r2SCAN run on SrMn2Ge2 (I4/mmm) finished: mean atoms-in-molecules (AIM) charge on Sr = 1.38 e, mean atoms-in-molecules (AIM) charge on Mn = 0.48 e, mean atoms-in-molecules (AIM) charge on Ge = -1.17 e
r2SCAN+rVV10 run on C35H38O5 (P1) finished: mean atoms-in-molecules (AIM) charge on C = 0.06 e, mean atoms-in-molecules (AIM) charge on H = 0.10 e, mean atoms-in-molecules (AIM) charge on O = -1.18 e
r2SCAN+rVV10 shifted to the HSE06 gap run on C8H22CeCl3O3 (P-1) finished: direct-transition absorption onset at α = 1 × 10⁴ cm⁻¹ = 6.86 eV, theoretical offset of the absorption onset above the band gap = 2.22 eV, direct-transition absorption onset at α = 10 × 10⁴ cm⁻¹ = 8.38 eV, direct absorption coefficient at 589 nm = 0.00 per μm, limiting efficiency of a 0.5-micrometre-thick solar cell based on the direct absorption spectrum = 0.0 %
r2SCAN run on MoNiRu (P21/m) finished: mean Mo Bader volume = 13.3 Å3, mean Ni Bader volume = 11.3 Å3, mean Ru Bader volume = 14.9 Å3
r2SCAN run on CsN3O4 (cesium dinitramide) (Pca21) finished: N–O nearest-neighbor distance = 1.23 Å, nearest-neighbour spacing d(N–N) = 1.36 Å, Cs–O nearest-neighbor distance = 3.09 Å
r2SCAN run on Ni7InGe2 (I4/mmm) finished: ΔH_f = -0.11 eV atom⁻¹
r2SCAN run on Ti6Sn2Si (P-62m) finished: DOS(E_F) = 0.50 per eV per atom
r2SCAN run on CdZrWO6 (P42nm) finished: W–O nearest-neighbor distance = 1.91 Å, Zr–O nearest-neighbor distance = 2.08 Å, Cd–O nearest-neighbor distance = 2.22 Å
r2SCAN run on CuNiMnS4 (Imma) finished: ρλ along the worst axis = 50.6 ×10⁻¹⁶ Ω m², current spin polarization = -89 %
r2SCAN run on BaNbRhAs2 (I-4m2) finished: ρλ along the worst axis = 58.3 ×10⁻¹⁶ Ω m²
r2SCAN run on ScCuAs2 (P4/nmm) finished: DOS(E_F) = 0.20 per eV per atom
r2SCAN+rVV10 run on CsPmSnS3 (P21/m) finished: b-axis hole mass m_h,b = 0.60 m0, hole effective mass along [101] = 2.4 m0
r2SCAN run on Y2TaRu3 (Cmmm) finished: L* = 75, color coordinate a* = 2, CIELAB b* = 2, chroma C* = 3
r2SCAN run on Rb3Y2PuO6 (C2/m) finished: magnetic moment = 0.00 μ_B/atom
r2SCAN run on Ni4CuSi (C2/m) finished: mean atoms-in-molecules (AIM) charge on Ni = -0.16 e, mean atoms-in-molecules (AIM) charge on Cu = 0.06 e, mean atoms-in-molecules (AIM) charge on Si = 0.57 e
r2SCAN run on RbTlGeO2S (P-1) finished: Ge–O nearest-neighbor distance = 1.72 Å, Ge–S nearest-neighbor distance = 2.16 Å, Tl–O nearest-neighbor distance = 2.55 Å, Rb–O nearest-neighbor distance = 2.95 Å